Calculated properties

Mn2Cl2BrI (Cm), neutral Mn interstitial, 24-atom cell; SOGGA (remark: doubtful: the moment doesn't fit the electron count, so bands are partly filled on this k-mesh); net spin magnetic moment per cell: 4.19 Bohr magnetons; maximum atom-resolved spin moment: 4.313 Bohr magnetons
W2Ir5Pt (Amm2), Ag substituting for Ir (site 2 of 3), 1 in 20; SevenNet-l3i5 (machine-learned potential); substitution energy E_sub: 1.94 eV
Pb2SnSSe2 (Imm2), (100) surface, 4.2 Å film; DFT-r2SCAN; IP: 4.87 eV
rhombohedral ScLa2 (No. 155), (10-10) surface, 7.1 Å thin film; DFT-r2SCAN; calculated E_gap: 0.00 eV